Simulation summary

the Ruddlesden-Popper phase Ba4Hf3O10 ((001)-oriented film under 0% biaxial strain, space group I4/mmm) was studied in PBEsol (remark: not checked against measurements; its symmetry isn't settled), where its total-energy difference (strained minus stress-free cell) equals 0.0 meV per formula unit and its in-plane stress (σ_xx + σ_yy)/2 (tensile positive) equals 0.0 GPa.